First-principles data

## Rh(C$_{2}$H$_{4}$)$_{2}$(acac) adsorbed on Rh(111) precovered with 5.7 NH per nm², 1.57 nm² cell, acac: acetylacetonate
RPBE//rev-vdW-DF2 results
remark: the same calculation in rev-vdW-DF2 missed its lab check on clean surfaces
adsorption energy (negative if bound): 0.39 eV

## MoOI adsorbed on Si-terminated Mo5Si3(110)
rev-vdW-DF2 results
remark: this method missed its lab check
adsorption energy (negative if bound): -5.50 eV
formation energy (against Mo(s), HI(g), H2O(g) and H2(g)): -2.07 eV

## clean alpha-phase Al$_{2}$O$_{3}$(1$\bar{1}$02) substrate after ZrCl$_{4}$ adsorption, molecular adsorption, coverage 0.82 nm⁻²
ωB97M-V//r2SCAN+rVV10 results
remark: not checked against measurements
adsorption energy (negative if bound): -3.83 eV

## MoBr4 adsorbed on Mo(110) precovered with 10.7 H per nm², 1.12 nm² cell
rev-vdW-DF2 results
remark: this method missed its lab check on clean surfaces; it may split as it lands
adsorption energy (negative if bound): -5.01 eV

## O$_{3}$ adsorbed on the Ru(10$\bar{1}$5) surface precovered with 5.9 × 10^14 C$_{2}$H$_{5}$/cm², slab cell with a surface area of 1.35 nm²
RPBE//rev-vdW-DF2 results
remark: the same calculation in rev-vdW-DF2 missed its lab check on clean surfaces; includes a transfer of charge that depends on the cell, and is probably overstated; an adsorbed state may be short-lived; only a state on top of the layer, and a chemisorbed one may have been missed; it may split as it lands; the layer has a lower arrangement that the search missed; the search may have missed a lower arrangement of the layer
adsorption energy (negative if bound): -0.15 eV

## acetylacetone (enol) adsorbed on bare rutile GeO2(110), molecular adsorption, coverage 0.93 nm⁻²
ωB97M-V//r2SCAN+rVV10 results
remark: depends on the slab's thickness; at best metastable, as a reacted form is lower in r2SCAN+rVV10
adsorption energy (negative if bound): -2.02 eV

## PH3 adsorbed on bare Si(111), with adatoms and rest atoms (2×2), coverage 0.65 per nm², intact
RPBE-D3//r2SCAN+rVV10 results
remark: the same calculation in r2SCAN+rVV10 missed its lab check; the gap nearly closes, so it's sensitive to the cell and method
adsorption energy (negative if bound): -0.41 eV

## C2H6 adsorbed on Ge(100)-(2×1), with one OH and one H on each dimer, and every OH on the same side of the row, coverage 0.78 per nm², intact
ωB97M-V//r2SCAN+rVV10 results
remark: not checked against measurements
adsorption energy (negative if bound): -0.25 eV

## OH on the fluorinated anatase TiO$_{2}$(001) surface (terminal F, 4.7 per nm²), molecular adsorption, coverage 0.78 nm⁻²
RPBE-D3//r2SCAN+rVV10 results
remark: not checked against measurements; the real surface's reconstruction is left out
adsorption energy (negative if bound): -0.74 eV

## CH$_{3}$C(CH$_{3}$)C(CH$_{3}$)CH$_{3}$* on Al/Ru-terminated RuAl(110)
r2SCAN+rVV10//rev-vdW-DF2 results
remark: the same calculation in rev-vdW-DF2 missed its lab check; the slab's lower magnetic state isn't used
adsorption energy (negative if bound): -1.35 eV
formation energy (against CH4(g) and H2(g)): 3.70 eV

## Al(C2H5)3 adsorbed on Al-terminated γ-TiAl(110) precovered with 17.5 Al per nm², slab cell with a surface area of 1.37 nm²
rev-vdW-DF2 results
remark: this method missed its lab check on clean surfaces
adsorption energy (negative if bound): -1.09 eV

## GeH4 adsorbed on hydroxylated monoclinic HfO2(001), with 7.6 bridging OH per nm², coverage 0.95 per nm², intact
ωB97M-V//r2SCAN+rVV10 results
remark: not checked against measurements
adsorption energy (negative if bound): -0.37 eV

## CoF2 adsorbed on Co/Si-terminated CoSi2(110)
r2SCAN+rVV10//rev-vdW-DF2 results
remark: the same calculation in rev-vdW-DF2 missed its lab check; some starts fell apart, so it may be short-lived
adsorption energy (negative if bound): -2.42 eV
formation energy (against Co(s), HF(g) and H2(g)): -0.50 eV

## AlCl3 on Al-terminated Al3Ta(110) with 5.7 I atoms per nm² preadsorbed, periodic surface cell of 1.4 square nanometres
r2SCAN+rVV10//rev-vdW-DF2 results
remark: the same calculation in rev-vdW-DF2 missed its lab check on clean surfaces
adsorption energy (negative if bound): -1.18 eV

## SiH$_{4}$* on CH$_{3}$-precovered Si-terminated t-WSi$_{2}$(112) (4.8 CH$_{3}$ per nm²), slab cell with a surface area of 1.24 nm²
rev-vdW-DF2 results
remark: this method missed its lab check on clean surfaces
adsorption energy (negative if bound): -0.17 eV
change in adsorption energy from the clean surface (positive if weaker): 0.06 eV

## CF2 adsorbed on bare Ni(100), coverage 1.04 per nm², intact
r2SCAN+rVV10 results
remark: this method missed its lab check; at best metastable, as a reacted form is lower in r2SCAN+rVV10
adsorption energy (negative if bound): -2.87 eV

## SiH$_{3}$N(CH$_{3}$)$_{2}$* on Si-terminated RhSi(011) (MnP prototype, b < a < c) at a preadsorbed F coverage of 10.1 nm⁻², slab cell with a surface area of 1.58 nm²
rev-vdW-DF2 results
remark: this method missed its lab check on clean surfaces; the surface itself rearranges; the layer rearranges into a lower form than its reference; it may split as it lands; the layer has a lower arrangement that the search missed; may include a further rebuilding of the surface
adsorption energy (negative if bound): -0.96 eV

## Si$_{2}$H$_{6}$ adsorbate on F-modified α-cristobalite SiO$_{2}$(101) (F: 4.9 nm⁻²), molecular adsorption, coverage 0.61 nm⁻²
HSE06-D3//r2SCAN+rVV10 results
remark: not checked against measurements
adsorption energy (negative if bound): -0.39 eV

## adsorbed SiH$_{4}$ on Me-amd-precovered (3.2 nm⁻²) Co/Si-terminated CoSi(100), 1.56 nm² cell, Me-amd: N,N'-dimethylacetamidinate
optB88-vdW//rev-vdW-DF2 results
remark: the same calculation in rev-vdW-DF2 missed its lab check on clean surfaces; it may split as it lands; the layer has a lower arrangement that the search missed
adsorption energy (negative if bound): -0.82 eV

## NO adsorbed on Ir(111) precovered with 7.8 Cl per nm², 1.03 nm² cell
RPBE//rev-vdW-DF2 results
remark: the same calculation in rev-vdW-DF2 missed its lab check on clean surfaces; the layer rearranges into a higher form than its reference, and a lower one may exist; the search may have missed a lower arrangement of the layer
adsorption energy (negative if bound): -1.24 eV
change in adsorption energy from the clean surface (positive if weaker): 0.30 eV

## Ni(dmap)2 adsorbed on Al/Ni-terminated NiAl(110) precovered with 21.9 Ni per nm², 1.64 nm² cell, dmap: 1-dimethylamino-2-propoxide
rev-vdW-DF2 results
remark: this method missed its lab check on clean surfaces
adsorption energy (negative if bound): -2.77 eV

## Si$_{2}$Cl$_{6}$(ads) on Si-terminated t-MoSi$_{2}$(112) (F precoverage = 12.1 nm⁻²), slab cell with a surface area of 1.24 nm²
rev-vdW-DF2 results
remark: this method missed its lab check on clean surfaces; the surface itself rearranges; may include a further rebuilding of the surface
adsorption energy (negative if bound): -0.58 eV
change in adsorption energy from the clean surface (positive if weaker): 0.00 eV

## F adatom on Si-terminated TaSi$_{2}$(10$\bar{1}$2) at an Si precoverage of 15.7 nm⁻², slab cell with a surface area of 1.53 nm²
rev-vdW-DF2 results
remark: this method missed its lab check on clean surfaces; the layer has a lower arrangement that the search missed; the layer is metastable
adsorption energy (negative if bound): -5.52 eV

## Rh(CH$_{2}$CHCH$_{2}$)(CO)$_{2}$ adsorbate on the RhAl(110) slab with mixed Al–Rh termination and a pre-existing adlayer of 4.0 Al(CH$_{3}$) units per nm², slab cell with a surface area of 1.01 nm²
RPBE//rev-vdW-DF2 results
remark: the same calculation in rev-vdW-DF2 missed its lab check on clean surfaces; an adsorbed state may be short-lived
adsorption energy (negative if bound): -0.42 eV
change in adsorption energy from the clean surface (positive if weaker): 1.04 eV